{"formula": "interstitial C near the interface of Si4O5N2 on Si(001)", "case": "0.7 Å into the Si from interface 2, bonded to 1 H + 3 Si at charge +2, bonded to 3 Si at charge -2, Fermi level at the VBM of Si, against graphite", "xc": "DFT (r2SCAN)", "remark": "one site in one model; includes a wider rearrangement of the stack; its rebonding leaves an atom further out short of a bond; not checked against measurements", "formation energy (charge -1) [eV]": 3.01}
{"formula": "interstitial O near the interface of Hf0.5Zr0.5O2/SiO2 on Si(001)", "case": "1.7 Å into the amorphous Hf0.5Zr0.5O2 from interface 2, the first interface of SiO2 with Hf0.5Zr0.5O2, bonded to 1 Si + 1 Zr at charge -2, Fermi level at the VBM of Si, against O2 molecules", "xc": "HISS", "remark": "one site in one model; the defect moves or rebonds away from this site; not checked against measurements", "formation energy (charge -2) [eV]": -1.81}